DFT results

compound; space group; system; functional; remark; result
GePb₄C₄Sn; I4̄; -; PBEsol; -; V/N 19.9 Å^3/atom
CaSiP₂; I4̄2d; -; PET-OMat-S (machine-learned potential); -; frequency of the highest optical mode at Γ in the computed cell 485.4 1/cm
CrCuSe4; P2/m; on the lattice of CrAuSe4; MACE-MPA-0 (machine-learned potential); -; frequency of the highest optical mode at Γ in the computed cell 216.7 1/cm
AlNaSbH; P6₃mc; -; HSE06; -; formation energy from the elements -0.35 eV atom⁻¹
Ca4PBiBr2; P2/m; -; DSH; -; calculated VBM–CBM gap 1.69 eV
SnIn₂Al₂O₈; C2/m; -; SevenNet-l3i5 (machine-learned potential); -; bulk modulus B 127 GPa
NiAs-type NiS; -; -; BLYP; -; lowest ω_opt(Γ) (< 0 if imaginary) 74.18 1/cm
NaCdIrH6; F-43m; at 7.5 GPa; PET-OMat-S (machine-learned potential); -; V/N 8.6 Å^3/atom
Al₃MnTiHf₂; P6mm; +2% uniaxial strain along [11-20], other dimensions held; r²SCAN; "doubtful; without LO-TO splitting"; highest optical phonon frequency at Γ 456 1/cm
BaTiAsPS8; P3; -; r²SCAN; -; "hole effective mass (harmonic mean over directions) 1.153 m₀; energy relative to the composition-weighted average of BaTiP₂S₈ and BaTiAs₂S₈ in their P3̄ forms 1.295 meV atom⁻¹"
TaAs; I41md; +4.5% shear strain between [001] and [110]; vdW-DF2; -; lowest ω_opt(Γ) (< 0 if imaginary) 107.3 1/cm
CuCoRhTa; F4̄3m; -; PBEsol+SOC; -; "density of states N(E) averaged over approximately E_F ± 0.2 eV 0.302 states/eV per atom; average band velocity magnitude at E_F 3.779 10⁵ m/s"